Calculated properties

[r2SCAN+rVV10] wurtzite CdSe (P63mc), interstitial Mo: distance between Mo and its nearest neighbor Se in the +3 charge state = 2.74 angstrom, distance between Mo and its nearest neighbor Se in the +2 charge state = 2.76 angstrom, distance between Mo and its nearest neighbor Se in the +1 charge state = 2.80 angstrom
[r2SCAN+rVV10] cristobalite-like GeSe₂ (I4̄2d, #122), Mo at the Ge position (MoGe) (remark: this charge state isn't settled): distance between Mo and its nearest neighbor Se in the 0 charge state = 2.42 angstrom, Mo dopant offset from the lattice site at q = 0 = 0.01 angstrom, distance between Mo and its nearest neighbor Se in the -2 charge state = 2.41 angstrom, Mo dopant offset from the lattice site at q = -2 = 0.47 angstrom